DFT results

LC-ωPBE-D3(BJ)/SMD//B3LYP-D4 gives the aqueous cleavage of the Si-Si bond of Si(BH3⁻)(SiH3)(OH)-SiH3 (a cluster model of silicon with boron) by water (microsolvated by 3 additional waters, in pure water, direct adduct-free channel, not the lowest channel located) (remark: this method missed its lab check) a ΔG‡ at 25 °C (maximum rise in G from the reactants or any prior minimum) of 133.4 kJ/mol.

ωB97M-V/C-PCM//B3LYP-D4 predicts that the Si–O bond-breaking reaction between the F⁻ ion and SiH3-OH under aqueous conditions (plus 3 explicit H2O, etchant conc. 1 M, proceeding associatively) (remark: this method missed its lab check; rough, as its top isn't a saddle) has a ΔG‡ at 25 °C (maximum rise in G from the reactants or any prior minimum) of 84.5 kJ/mol and a log10 of the Eyring rate constant per bond (s⁻¹) at 25 °C and 1 M etchant of -2.0.

ωB97M-V/SMD//B3LYP-D4 predicts that aqueous-phase scission of the silicon–oxygen bond in Si(OH)3-OSiH3 (a molecular model for SiO2) by H3PO4 (plus 3 explicit H2O, etchant conc. 1 M, proceeding associatively) (remark: this method missed its lab check) has a ΔG‡ at 25 °C (maximum rise in G from the reactants or any prior minimum) of 69.3 kJ/mol, a log10 of the Eyring rate constant per bond (s⁻¹) at 25 °C and 1 M etchant of 0.7 and a log k2 (Eyring, per bond, k2 in M⁻¹ s⁻¹, 25 °C, infinite dilution) of 0.7.

PBE0-D3(BJ)/SMD//B3LYP-D4 predicts that aqueous-phase Si–H hydrolysis by H2O in the SiH2(SiH3)-H cluster model of Si (model with 3 extra explicit waters, reacting directly in pure water without forming an adduct) (remark: this method missed its lab check) has a ΔG‡ at 25 °C (maximum rise in G from the reactants or any prior minimum) of 119.1 kJ/mol and a log10 k (Eyring, per bond, k in s⁻¹, 25 °C, pure water) of -8.1.

LC-ωPBE-D3(BJ)/SMD//B3LYP-D4 gives the aqueous-phase H3O⁺-promoted hydrolysis of the Si–O linkage in a SiF3-OSi(NH2)3 cluster representing silicon oxynitride (plus 3 explicit H2O, etchant conc. 1 M, proceeding associatively) (remark: this method missed its lab check) a ΔG‡ at 25 °C (maximum rise in G from the reactants or any prior minimum) of 35.2 kJ/mol and a log10 of the Eyring rate constant per bond (s⁻¹) at 25 °C and 1 M etchant of 6.6.

PBE0-D3(BJ)/SMD//B3LYP-D4 predicts that the aqueous cleavage of the Ga-P bond of Ga(OH)2(H2O)-PH2 (a cluster model of GaP) by OH⁻ (1 further explicit water, etchant at 1 mol/L, hydrolysis) (remark: this method missed its lab check; the metal has fewer neighbors than in many solids, so may react far more easily than its film; the metal may hold too few waters; with so few waters the separated reactants lie too high, so the etchant seems too reactive; ωB97M-V's barriers on metals are below measured ones) has a ΔG‡ at 25 °C (maximum rise in G from the reactants or any prior minimum) of 102.3 kJ/mol and a log10 of the Eyring rate constant per bond (s⁻¹) at 25 °C and 1 M etchant of -5.1.

ωB97M-V/SMD//B3LYP-D4 gives Ti–O bond cleavage in Ti(OH)2F-OTi(OH)3 (a cluster model of TiO2) by H2O2 in aqueous solution with the reagent's O–O bond left intact (with 3 extra explicit water molecules and 1 M etchant, route where the new group first attaches to the metal) (remark: this method missed its lab check; the metal has fewer neighbors than in many solids, so may react far more easily than its film; the metal may hold too few waters; ωB97M-V's barriers on metals are below measured ones; forms with a further bridge, which can be much lower, were left out) a ΔG‡ at 25 °C (maximum rise in G from the reactants or any prior minimum) of 41.9 kJ/mol and a log10 of the Eyring rate constant per bond (s⁻¹) at 25 °C and 1 M etchant of 5.4.

DLPNO-CCSD(T)/CBS//B3LYP-D4 plus ωB97M-V/SMD solvation gives aqueous-phase Si–O bond scission in the SiO2 model cluster SiF3-OSiH3 by H2O with the assistance of F⁻ (plus 3 explicit H2O, etchant conc. 1 M, proceeding associatively) (remark: this method missed its lab check) a ΔG‡ at 25 °C (maximum rise in G from the reactants or any prior minimum) of 65.1 kJ/mol and a log10 of the Eyring rate constant per bond (s⁻¹) at 25 °C and 1 M etchant of 1.4.

LC-ωPBE-D3(BJ)/SMD//B3LYP-D4 predicts that the aqueous cleavage of the Si-N bond of Si(NH2)3-N(SiH3)2 (a cluster model of silicon nitride) by water (helped by H3PO4) (3 further explicit waters, etchant at 1 mol/L, associative path) (remark: this method missed its lab check; probably overstates the barrier, as another protonated group would leave first; ωB97M-V's Si-N barriers are far below those from measured etch rates) has a maximum Gibbs energy rise from the reactants or any on- or off-path minimum to a later transition state at 25 °C of 98.4 kJ/mol and a log10 of the Eyring rate constant per bond (s⁻¹) at 25 °C and 1 M etchant of -4.4.

ωB97M-V/C-PCM//B3LYP-D4 predicts that the aqueous cleavage of the Ge-Ge bond of Ge(GeH3)(OH)2-GeH3 (a cluster model of germanium) by F⁻ with NH4⁺ (3 extra explicit H2O, [preassociated etchant] = 1 M, associative mechanism) (remark: this method missed its lab check; ωB97M-V's barriers for Ge and SiGe are far above those from measured etch rates) has a ΔG‡ at 25 °C (maximum rise in G from the reactants or any prior minimum) of 112.5 kJ/mol and a log10 of the Eyring rate constant per bond (s⁻¹) at 25 °C and 1 M preassociated etchant of -6.9.

ωB97M-V/C-PCM//B3LYP-D4 gives the aqueous cleavage of the Si-C bond of Si(CH2SiH3)2(OH)-CH2SiH3 (a cluster model of SiC or SiCO) by OH⁻ (3 further explicit waters, etchant at 1 mol/L, associative path) (remark: this method missed its lab check) a ΔG‡ at 25 °C (maximum rise in G from the reactants or any prior minimum) of 114.1 kJ/mol and a log10 of the Eyring rate constant per bond (s⁻¹) at 25 °C and 1 M etchant of -7.2.

PBE0-D3(BJ)/SMD//B3LYP-D4 predicts that the aqueous cleavage of the Si-C bond of Si(OH)3-C2H5 (a cluster model of a low-k film, as made or after a plasma) by OH⁻ (3 further explicit waters, etchant at 1 mol/L, associative path) (remark: this method missed its lab check) has a ΔG‡ at 25 °C (maximum rise in G from the reactants or any prior minimum) of 139.9 kJ/mol and a log10 of the Eyring rate constant per bond (s⁻¹) at 25 °C and 1 M etchant of -11.7.

PBE0-D3(BJ)/SMD//B3LYP-D4 gives the aqueous cleavage of the Si-O bond of Si(OH)3-OSiH3 (a cluster model of SiO2) by acetic acid (3 further explicit waters, etchant at 1 mol/L, associative path) (remark: this method missed its lab check) a ΔG‡ at 25 °C (maximum rise in G from the reactants or any prior minimum) of 79.9 kJ/mol and a log10 of the Eyring rate constant per bond (s⁻¹) at 25 °C and 1 M etchant of -1.2.

LC-ωPBE-D3(BJ)/SMD//B3LYP-D4 predicts that the aqueous cleavage of the Si-N bond of Si(OH)3-NHSi(OH)3 (a cluster model of silicon nitride) by F⁻ (3 further explicit waters, etchant at 1 mol/L, associative path) (remark: this method missed its lab check; ωB97M-V's Si-N barriers are far below those from measured etch rates) has a ΔG‡ at 25 °C (maximum rise in G from the reactants or any prior minimum) of 56.0 kJ/mol and a log10 of the Eyring rate constant per bond (s⁻¹) at 25 °C and 1 M etchant of 3.0.

ωB97M-V/C-PCM//B3LYP-D4 predicts that the aqueous cleavage of the Si-O bond of SiF3-OB(OH)3⁻ (a cluster model of borosilicate glass) by acid hydrolysis with H3O⁺ (3 further explicit waters, etchant at 1 mol/L, associative path) (remark: this method missed its lab check) has a ΔG‡ at 25 °C (maximum rise in G from the reactants or any prior minimum) of 31.7 kJ/mol and a log10 of the Eyring rate constant per bond (s⁻¹) at 25 °C and 1 M etchant of 7.2.

LC-ωPBE-D3(BJ)/SMD//B3LYP-D4 gives the aqueous cleavage of the Ge-O bond of Ge(OH)3-OGe(OH)3 (a cluster model of GeO2) by F⁻ (3 further explicit waters, etchant at 1 mol/L, associative path) (remark: this method missed its lab check) a ΔG‡ at 25 °C (maximum rise in G from the reactants or any prior minimum) of 62.1 kJ/mol and a log10 of the Eyring rate constant per bond (s⁻¹) at 25 °C and 1 M etchant of 1.9.